Computed values

| Formula | Theory | Remark | Common logarithm of the rate constant of the forward reaction in s⁻¹ per site, at 200 °C and unit coverages | Common logarithm of the rate constant of the forward reaction in s⁻¹ per site, at 300 °C and unit coverages | Common logarithm of the rate constant of the forward reaction in s⁻¹ per site, at 400 °C and unit coverages | log10 of the site-normalized backward rate constant in s⁻¹ at unit coverages, 300 °C |
|---|---|---|---|---|---|---|
| reaction MoH2(EtCp)2* + O* → MoH2(EtCp)* + cyclo[C(CH2CH3)(O)CHCHCHCH]* on Mo(110) | harmonic transition-state theory on RPBE//rev-vdW-DF2 | the saddle is only one stage's, and another may be higher; the barrier may be too low, as DFT didn't follow the whole path; DFT didn't follow the whole path | -9.5 | -5.7 | -3.0 | 3.0 |